compound	system	theory	remark	result
Si(001)-(2×1):H surface, apart from the reacting sites	reaction SiH2Br2(g) → SiH2Br* + Br* (dissociative adsorption) at neighbouring atoms of two dimers in one row (bare Si and bare Si), 2.36 nm² supercell	transition-state theory on HSE06-D3(BJ)//r2SCAN+rVV10	r2SCAN+rVV10 missed its lab check on barriers; a barrierless path may exist	log₁₀ of the rate of crossing the barrier from the gas, per free site, in s⁻¹, at p = 1 Torr and T = 800 °C 3.9; log₁₀ of the rate of crossing the barrier from the gas, per free site, in s⁻¹, at p = 1 Torr and T = 1000 °C 3.5
Ge(110), with one H on each top Ge atom	etch step (*Ge)(*GeH)2GeH + N2O(g) → (*GeH)2GeH-O-*Ge + N2(g) (N2O inserting O into the Ge-Ge back bond), 1.36 nm² cell	transition-state theory on HSE06-D3(BJ)//r2SCAN+rVV10 with a ωB97M-V cluster correction	r2SCAN+rVV10 missed its lab check on barriers	base-10 logarithm of the reaction rate in s⁻¹ per unoccupied site, starting from the gaseous reactant at 1 Torr and 25 °C -39.0; base-10 logarithm of the reaction rate in s⁻¹ per unoccupied site, starting from the gaseous reactant at 1 Torr and 250 °C -20.7; base-10 logarithm of the reaction rate in s⁻¹ per unoccupied site, starting from the gaseous reactant at 1 Torr and 600 °C -10.8; decadic logarithm of the barrier-crossing rate constant in s⁻¹ from the adsorbed state at 25 °C -31.6
(101) surface of α-cristobalite SiO2 with 4.9 Q³ silanols per nm²	reaction O-SiH3* + Me2NNH2 → O-SiH2(NHNMe2)* + H2 (co-reactant's ligand exchange; following O-H* + SiH3(NiPr2) → O-SiH3* + HNiPr2; the grafted Si is bonded to one O of the surface), cell area 1.63 nm²	transition-state theory on HSE06-D3(BJ)//r2SCAN+rVV10 with a ωB97M-V cluster correction	r2SCAN+rVV10 missed its lab check on barriers	base-10 logarithm of the forward reaction rate (s⁻¹ per vacant site) for the gaseous reactant at 1 Torr and 100 °C -10.6; base-10 logarithm of the forward reaction rate (s⁻¹ per vacant site) for the gaseous reactant at 1 Torr and 200 °C -8.5; base-10 logarithm of the forward reaction rate (s⁻¹ per vacant site) for the gaseous reactant at 1 Torr and 300 °C -7.2; base-10 logarithm of the forward reaction rate (s⁻¹ per vacant site) for the gaseous reactant at 1 Torr and 400 °C -6.2; decadic logarithm of the unimolecular rate constant (s⁻¹) for reaction of the adsorbed complex at 100 °C -9.7; decadic logarithm of the unimolecular rate constant (s⁻¹) for reaction of the adsorbed complex at 200 °C -5.3